Computed values

Q: What does r2SCAN+rVV10 give for MnN2S2 in P-1?
A: The in-plane effective electron mass m*e,∥ is 0.90 mₑ, the electron density-of-states effective mass is 5.5 mₑ, the CB effective density of states at 300 K is 3.2e+20 cm⁻³, the energy separation to the next conduction band of the same spin is 0.07 eV, the mh* is 0.60 mₑ and the in-plane hole mass is 0.40 mₑ.

Task: estimate the r2SCAN+rVV10 result for monoclinic SiSb in C2/m.
Answer: in-plane effective electron mass m*e,∥ 0.28 mₑ, electron density-of-states effective mass 0.59 mₑ, CB effective density of states at 300 K 1.1e+19 cm⁻³, energy difference between the first and second conduction bands 0.43 eV, mh* 0.44 mₑ and in-plane hole mass 0.53 mₑ